Calculated properties

| Crystal | Symmetry | System | Method | Remark | Result |
|---|---|---|---|---|---|
| transfer of one iodine atom from AlI3* to the surface, leaving AlI2*, on Al/Ir-terminated IrAl(110) with Ir preadsorbed at an areal density of 15.6 nm⁻² | - | simulation cell of 1.02 nm² in the surface plane | harmonic transition-state theory on optB88-vdW//rev-vdW-DF2 | the same calculation in rev-vdW-DF2 missed its lab check on clean surfaces' barriers; a bond is so stretched that an adsorbate may be little more than its pieces; an adsorbed state may be short-lived; it may split as it lands; may be too fast, as any rise to the separated fragments isn't counted | log10 of the forward rate constant in s⁻¹ (200 °C) 8.7; log10 of the forward rate constant in s⁻¹ (300 °C) 9.3; log10 of the forward rate constant in s⁻¹ (400 °C) 9.8 |
| bare beta-Ga2O3 (010) | - | band of the umbrella of CH3 bonded to N (mixed with the antisymmetric deformation of CH3 bonded to Si; 2 modes per cell) at the reacting site after the step SiMe3(NMe2) → SiMe3* + NMe2*, lateral cell size 1.4 nm² | rev-vdW-DF2 | such values missed their lab check in r2SCAN+rVV10; the product may have lower forms | harmonic wavenumber (intensity-weighted mean) 1417 cm-1 |
| clean NiAl(110) | - | ordered monolayer of the carboxylic acid C7H5F9O2 (R-COOH → RCOO* + ½ H2, R = 1H,1H,2H,2H-perfluorohexyl), molecules packed at 2.89 per nm², 1 to a cell | rev-vdW-DF2 | this kind of calculation missed its lab check | monolayer thickness (from the uncoated surface's top atom to the molecules', not counting H) 8.9 Å |
| the aqueous cleavage of the Si-N bond of Si(NH2)2(OH)-N(SiH3)2 (a cluster model of silicon nitride) by H3PO4 with H3O⁺ | - | 3 further explicit waters, etchant at 1 mol/L, its parts already together, associative path | r²SCAN-D4/SMD//B3LYP-D4 | this method missed its lab check; the change with temperature is unreliable; probably overstates the barrier, as another protonated group would leave first; ωB97M-V's Si-N barriers are far below those from measured etch rates | log10 of the Eyring rate per bond in s⁻¹ (80 °C, 1 mol/L of preassociated etchant) 7.5; log10 of the Eyring rate per bond in s⁻¹ (160 °C, 1 mol/L of preassociated etchant) 8.4 |
| Al(CH3)2F adsorbed on the Pt (111) facet | - | - | detailed balance with unit sticking on rev-vdW-DF2 | this method missed its lab check on binding energies; a bond is so stretched that an adsorbate may be little more than its pieces | log10 of the desorption rate constant in s⁻¹ (200 °C) -5.8; log10 of the desorption rate constant in s⁻¹ (300 °C) -1.7; log10 of the desorption rate constant in s⁻¹ (400 °C) 1.2 |
| amorphous In-Zn mixed oxide with a molar In-to-Zn ratio of 1:2 | - | O atom (bonded to 1 In and 3 Zn at 1.99 to 2.24 Å), non-defective cell, melt-quench realization 6 | LAK on r²SCAN geometries | such values missed their lab check; a learned potential made the glass | quadrupole coupling C_Q of ¹⁷O 2.17 MHz |
| Al(CH3)Cl2 on Al/Cu-terminated θ-CuAl2(101) | - | - | r²SCAN+rVV10//rev-vdW-DF2 | the same calculation in rev-vdW-DF2 missed its lab check on binding energies | harmonic free energy of adsorption at 10 Pa (200 °C) -0.34 eV; harmonic free energy of adsorption at 10 Pa (300 °C) -0.09 eV; harmonic free energy of adsorption at 10 Pa (400 °C) 0.17 eV |
| product complex of the gas-phase abstraction Co(tmeda)Cl2 + NH2 → Co(CH3N(CH2)CH2CH2N(CH3)CH3)Cl2 + NH3 | - | triplet; tmeda: tetramethylethylenediamine | ωB97X-D3(BJ) | spin-contaminated | entropy at 298 K and 1 bar relative to the separated reactants -152.0 J/(mol K); Co-N distance (additional bond between the two reactants) 2.25 Å; Co-N Mayer bond order (additional bond between the two reactants) 0.33; total Hirshfeld charge on the first reactant's atoms -0.02 e; net spin population on the first reactant's atoms 1.96 |
| pristine (111) facet of Ag | - | ordered monolayer of the amine C10H6F17N (R-NH2 → RNH2*, R = 1H,1H,2H,2H-perfluorodecyl) | r²SCAN+rVV10 on rev-vdW-DF2 geometries | this kind of calculation missed its lab check | packing density with the lowest energy per molecule (out of 2.32, 2.78 and 3.47) 2.78 molecules/nm² |
| vitreous As2Se3 | - | reaction Se-Se + H2 → Se-H + H-Se of one molecule with one Se-Se bond, representative 2.37 Å Se–Se bond, attacked Se with 1 Se + 1 As neighbours, leaving Se with 1 Se + 1 As at 101° to the bond | r²SCAN+rVV10 | this method missed its lab check on reaction energies; a learned potential made the glass | reaction energy (from the free gas and the empty glass, negative if favourable) 0.10 eV |
| vitreous SnO2 | - | one Ar atom, lowest-energy solute site in one amorphous cell, centred 2.06 Å from the nearest atom of the solute-free host, minimum solute–host separation r(Ar–O) = 2.70 Å | r²SCAN on r²SCAN+rVV10 geometries | not checked against measurements; a learned potential made the glass; bonds of the glass change | solution energy (from the free gas, negative if bound) 2.18 eV |
| CF3CHO* → CF3CO* + H* on Ir(111) already carrying 3.9 × 10¹⁴ N adatoms/cm² | - | simulation cell of 1.03 nm² in the surface plane | r²SCAN+rVV10//rev-vdW-DF2 | the same calculation in rev-vdW-DF2 missed its lab check on clean surfaces' barriers; the clean surface's value is doubtful | energy of the transition state less that on the clean surface, both relative to the gas 0.29 eV |
| amorphous InGaZnO4 surface with 6.9 OH groups per nm² | - | band of the umbrella of CH3 bonded to Al (one mode per cell) at the reacting site after the step O-H* + O-AlMe2* → (O)2AlMe* + CH4 (earlier: AlMe3 monomer binds at O-H and loses Me as CH4), lateral cell size 1.2 nm² | rev-vdW-DF2 | such values missed their lab check in r2SCAN+rVV10; one small patch, and a learned potential made the glass; the product may have lower forms | harmonic wavenumber 1176 cm-1 |
| amorphous Ga-Zn oxide (Ga:Zn = 5:1) | - | O atom (bonded to 3 Ga; 3.33 Å from the defect) at interstitial H (charge -1; as a hydroxyl; nearest metals Ga at 2.4 Å, Zn at 2.5 Å, Zn at 2.5 Å, Ga at 2.6 Å and Ga at 2.7 Å) | DFT (r2SCAN) | such values missed their lab check; a learned potential made the glass; metals trap two of the electrons; includes a lasting rearrangement of the glass | quadrupole coupling C_Q of ¹⁷O 6.49 MHz; field-gradient asymmetry η 0.42 |
| bixbyite In2O3 | Ia-3 | N on O's site next to Zn on In's site, charge +3, C1 symmetry, atom: the defect's N, with 2 O and 1 Zn as neighbours | DFT (r2SCAN) | - | single-atom (Einstein) wavenumber (stiffest axis, with all other atoms held) 901 cm-1; single-atom (Einstein) wavenumber (middle axis, with all other atoms held) 761 cm-1; single-atom (Einstein) wavenumber (softest axis, with all other atoms held) 315 cm-1 |
| amorphous In-Zn mixed oxide with a molar In-to-Zn ratio of 5:1 | - | O atom (bonded to 2 In and 1 Zn at 1.85 to 2.04 Å), non-defective cell, melt-quench realization 4 | r²SCAN with semicore states | such values missed their lab check; a learned potential made the glass | quadrupole coupling C_Q of ¹⁷O 5.06 MHz |
| layered hexagonal (held flat) GaN with Be on 4.17% of the cation sites and Ge on 4.17% of the cation sites | - | stress-free, one quasi-random Ga44Be2Ge2N48 cell | DFT-PBEsol | not checked against measurements | lattice constant a 3.281 Å; lattice constant c 4.751 Å |
| CH3OH* + F* → CH3O* + HF* over Ru(0001) at an F precoverage of 11.8 per nm² | - | simulation cell of 1.02 nm² in the surface plane | r²SCAN+rVV10//rev-vdW-DF2 | the same calculation in rev-vdW-DF2 missed its lab check on clean surfaces' barriers; only an estimate, as no saddle converged | activation barrier from the separately adsorbed reactants 0.67 eV |
| α-Al2O3 | No. 167 | (Hf_{Al} + Va_{Al}) complex, charge -3, spin 1/2, about C1 symmetry, nucleus: Al with 6 O at 1.81 to 2.03 Å, 3.57 Å from the atom with the most spin | PBEsol on HSE06 geometries | - | net spin on the atom (in its Voronoi cell) 0.007 electrons |
| Nb6 adsorbed on single-layer 1T-PtSe2 | - | lowest-energy isomer identified, without surface reaction | HSE06+D3(BJ)//r²SCAN+rVV10 | the same calculation in r2SCAN+rVV10 missed its lab check; a much lower form may have been missed; a larger cell may hold a lower, longer shape; rests on an intact structure that is metastable against reacting with the surface; the program warned about an electronic state; the flat form isn't level | binding energy per atom against free atoms (positive if bound) 4.80 eV |
| pristine molybdenum (110) substrate | - | reacted ZnMe2 (split into CH3Zn (on Mo) and CH3 (on Mo)), surface concentration Γ = 0.89 nm⁻² | r²SCAN on r²SCAN+rVV10 geometries | other products may be lower | work function with the adsorbate 4.56 eV |
| reaction of ReCl5 with CH3OH to form Re(CH3O)Cl4 and HCl in the gas phase | - | - | ωB97X-D3(BJ) | - | Re-O distance (new bond in the first product) 1.81 Å; Re-O Mayer bond order (new bond in the first product) 1.25; Hirshfeld charge on the Re in the first product 0.53 e; H-Cl distance (new bond in the second product) 1.28 Å; H-Cl Mayer bond order (new bond in the second product) 0.99 |
| La atom occupying an Ta site in amorphous TaB2 | - | averaged over sites | RPBE on r²SCAN geometries | not checked against measurements; a learned potential made the glass; some hops differ from the host atom's; only 2 sites gave a value; sites were chosen for an easy hop of the host's atom | binding energy to a neighbouring Ta vacancy (positive if they attract) 0.60 eV |
| bilayer ZnBr2 on SnSe2 (CdI2-type, parallel, AbC AbC) | - | registry given bottom first, anions in caps, strained to a shared lattice constant a | rev-vdW-DF2 | not checked against measurements | valence band maximum relative to the vacuum above -5.951 eV; conduction band minimum relative to the vacuum above -5.277 eV |
| H_O in a-SnZnO (Sn:Zn = 1:1) | - | - | DD-PBE0 | a learned potential made the glass; not checked against measurements; in r2SCAN it would probably ionise first at some sites | standard deviation over sites of the lowest single-hop barrier (charge +1, from H on metal to a hydroxyl) 0.38 eV |
| zinc-blende ZnSe | F-43m | Bi on Se's site | hybrid DFT (HSE06) | not checked against measurements | zero phonon line (hole capture at charge -1) 1.25 eV; relaxation energy (hole capture at charge -1) 0.34 eV; mean phonon energy (hole capture at charge -1) 23 meV; lower bound on the Huang Rhys factor (hole capture at charge -1) 15.0; classical barrier to nonradiative capture (hole capture at charge -1) 0.61 eV; emission peak if radiative (hole capture at charge -1) 0.91 eV |
| Co | No. 194 | suspended (0001)-oriented film, 1.19 nm in thickness,, 6 atomic layers thick, top surface covered by an ordered oxygen overlayer at 9.6 atoms nm⁻² | r²SCAN on rescaled PBEsol geometries | this method missed its lab check on elements' work functions | work function (mean of the top and bottom faces) 5.53 eV |
| zircon-type ZrSiO4 | - | (F_{O} + P_{Si}) complex, charge +1, spin 1/2, about Cs symmetry, nucleus: Si with 4 O at 1.63 to 1.65 Å, 2.72 Å from the atom with the most spin | PBEsol on HSE06 geometries | this charge is never the stable one; the isotropic part lacks core polarization | isotropic ²⁹Si hyperfine coupling a 10.6 MHz; axial ²⁹Si hyperfine coupling b (A∥ = a + 2b) -1.20 MHz |
| hydroxylated m-HfO2(-111) with 2.3 terminal and 2.3 bridging OH groups per nm² | - | band of the Hf-O stretch of OH bonded to Hf and Zr (one mode per cell) at the reacting site after the step O-H* + ZrCl4 → O-ZrCl3* + HCl, lateral cell size 1.3 nm² | rev-vdW-DF2 | such values missed their lab check in r2SCAN+rVV10; the product may have lower forms; less sure, as it couples to atoms that were held | harmonic wavenumber 421 cm-1 |
| near-interface Sn_Si in the Si4O5N2/Si(001) system | - | distance to interface 2 = 1.2 Å, in a-Si4O5N2, nearest neighbors 1 × N, 3 × O | TASK | one site in one model; includes a wider rearrangement of the stack; the same calculation in HSE06 missed its lab check | effective correlation energy U (charge -1) -2.19 eV |
| reaction Rh(acac)3* → Rh(acac)2* + acac* on Rh(211) precovered with 0.6 CH3 per nm² | - | 1.78 nm² cell, acac: acetylacetonate | r²SCAN+rVV10//rev-vdW-DF2 | the same calculation in rev-vdW-DF2 missed its lab check on clean surfaces' barriers; the energy of spin polarization is rev-vdW-DF2's; any barrier to entering the layer is left out; DFT didn't follow the whole path; the slab's lower magnetic state isn't used | energy of the transition state relative to the gas-phase reactant -2.60 eV |
| hydroxylated w-ZnO(10-10) (3.0 terminal OH, 3.0 bridging OH and 3.0 H2O per nm²) | - | reaction O-H* + SiCl4 → O-SiCl3* + HCl (first ligand exchange), 1.34 nm² slab cell | ωB97M-V//r²SCAN+rVV10 | r2SCAN+rVV10 missed its lab check on barriers; a barrierless path may exist; a higher saddle may lie on the way; a lower path may exist; a surface atom is also pulled from its site; the path ends above the lowest product, and the step's own rise may be far lower; the saddle covers only part of the step | overall barrier (largest rise from any state to a later one, desorption included) 1.96 eV |